{"compound": "orthorhombic ordered MnSe0.75Te0.25", "space_group": "No. 25", "system": "-1.2% uniaxial strain along [100]", "method": "GGA-PBE", "maximum distance from Mn to its first-shell neighbors [angstrom]": 3.250, "mean ε_trans [%]": 0.363}
{"compound": "monoclinic ordered HfVSi1.5Ge0.5", "space_group": "No. 6", "system": "+2.4% biaxial strain in the (001) plane, other dimensions held", "method": "SevenNet-0 (machine-learned potential)", "E_strained − E_unstrained [meV per atom]": 16.16, "average of the two in-plane principal stresses (tension taken as positive) [GPa]": 6.383}
{"compound": "Mo2SeS3", "system": "sheet, +1.6% uniaxial strain along a shortest lattice vector", "method": "GFN1-xTB (tight binding)", "calculated Eg [eV]": 1.2}
{"compound": "tetragonal LiMnAs", "space_group": "No. 129", "system": "-1% uniaxial strain along [110]", "method": "PET-OMat-S (machine-learned potential)", "mean atomic volume [Å³ per atom]": 15}